Computed values

| Crystal | Symmetry | System | Theory | Remark | Result |
|---|---|---|---|---|---|
| Y₂H₂BrI₃ | No. 156 | neutral point defect v_Y (site 1 of 2), 32-atom supercell | DD-PBE0 | doubtful: the k-mesh, or the interpolation on it, may be too coarse | calculated maximum gap around the Fermi energy 3.065 eV; M_tot per cell 1 μB; maximum spin magnetic moment on a single atom 0.106 μB |
| Pt₂SnZrS₈ | No. 156 | neutral point defect Liᵢ, 36-atom supercell | r2SCAN0 | - | calculated maximum gap around the Fermi energy 0.678 eV; calculated occupied-unoccupied gap 0.000 eV |